Task: estimate the r2SCAN meta-GGA result for ordered MgGa0.5Al0.5 (space group P4/mmm).
Answer: magnitude of C_Q(Ga) 7.03 MHz, highest Ga NQR frequency 3.51 MHz, main component V_zz of the EFG tensor at Al -1.06 ×10²¹ V/m², EFG asymmetry parameter η at the Al site 0.00, magnitude of C_Q(Al) 3.76 MHz and highest Al NQR frequency 1.13 MHz